NbTaSi<sub>3</sub>C<sub>5</sub> (P3m1), neutral lithium at an interstitial site, calculated in a cell of 40 atoms; OFR2; density of states within about 0.4 eV of the Fermi level 0.310 states/eV per atom
ordered AlAs<sub>0.5</sub>Sb<sub>0.5</sub> (R-3m), neutral aluminum vacancy, calculated in a cell of 28 atoms; HSE06; density of states within about 0.4 eV of the Fermi level 0.266 states/eV per atom
Ca2Pt3AlSi4 (C222); HSE06; density of states within about 0.4 eV of the Fermi level 0.286 states/eV per atom
W3VS5Se3 (P3m1); r2SCAN; density of states within about 0.4 eV of the Fermi level 0.110 states/eV per atom; spin polarisation near the Fermi level -38.90 %; largest spin moment on one atom 0.963 μB
CuAu<sub>3</sub> (Pm-3m), mercury substituting for gold, doped with 4.17% mercury; WC; density of states within about 0.4 eV of the Fermi level 0.309 states/eV per atom
MoV<sub>3</sub>Ta<sub>2</sub> (R-3m), zirconium substituting for vanadium, 1/12 substitution; HSE06 (remark: doubtful: the average over energy may be far from the value at the Fermi level itself, and can even change the other way); density of states within about 0.4 eV of the Fermi level 0.549 states/eV per atom
Nb<sub>4</sub>TaSi<sub>3</sub> (C2/c), germanium substituting for silicon (next to 8 Nb and 2 Si), 1/12 substitution; r2SCAN; density of states within about 0.4 eV of the Fermi level 0.512 states/eV per atom
FeAl6 (Cmcm), As substituting for Al (site 3 of 3), 1 in 24; r2SCAN; density of states within about 0.4 eV of the Fermi level 0.356 states/eV per atom
Y<sub>12</sub>SiGeTe<sub>6</sub>Se<sub>4</sub> (C2/m); BEEF-vdW; density of states within about 0.4 eV of the Fermi level 0.422 states/eV per atom
Ga<sub>3</sub>Pt<sub>4</sub>ScLa<sub>2</sub> (P-4m2), neutral platinum vacancy (site 2 of 3), calculated in a cell of 30 atoms; BEEF-vdW; density of states within about 0.4 eV of the Fermi level 0.711 states/eV per atom
La2Rh2In3 (C2/m); optB88-vdW; density of states within about 0.4 eV of the Fermi level 0.681 states/eV per atom
PdCoTi<sub>4</sub> (P4/mmm), neutral titanium vacancy (14-fold site), calculated in a cell of 24 atoms; r2SCAN; density of states within about 0.4 eV of the Fermi level 0.760 states/eV per atom; spin polarisation near the Fermi level 11.27 %; net spin moment of the cell 5.172 μB; largest spin moment on one atom 1.329 μB
AlMoTiC (P6<sub>3</sub>mc), neutral carbon antisite on the aluminum site, calculated in a cell of 32 atoms; optB88-vdW; density of states within about 0.4 eV of the Fermi level 0.481 states/eV per atom
Cu<sub>4</sub>Ni<sub>3</sub>Co (P-4m2); LDA; density of states within about 0.4 eV of the Fermi level 1.115 states/eV per atom; spin polarisation near the Fermi level -52.69 %; largest spin moment on one atom 1.542 μB
NiRe<sub>3</sub>Y<sub>2</sub>Si<sub>4</sub> (P-4m2); PBEsol; density of states within about 0.4 eV of the Fermi level 0.621 states/eV per atom
Al<sub>3</sub>Ga<sub>4</sub>ZnSr<sub>2</sub> (P-4m2); HSE06; density of states within about 0.4 eV of the Fermi level 0.201 states/eV per atom